Compound & Symmetry & Case & Method & Theoretical electronic gap between occupied and empty levels [eV] \\
\hline
ordered Cs$_{0.6}$Li$_{0.4}$Br & #8 & $\mathrm{Se_{Br}}$ (3-fold site), substituted fraction x = 1/15 & GW (G0W0 from r2SCAN) & 2.755 \\